formula, system, functional, remark, "log10 of the jump rate in Hz at 100 °C, lowest-barrier H hop between metal neighbours, charge state -1", "log10 of the jump rate in Hz at 250 °C, lowest-barrier H hop between metal neighbours, charge state -1", "log10 of the jump rate in Hz at 400 °C, lowest-barrier H hop between metal neighbours, charge state -1"
H_i in amorphous InGaZnO4 generated with a cooling rate of 270 K/ps, mean of the values at the individual sites, HSE06 (relaxed in HSE06) + transition-state theory with r2SCAN prefactors, a learned potential made the glass; not checked against measurements; in r2SCAN it would probably ionise first at some sites, 2.0, 5.2, 7.0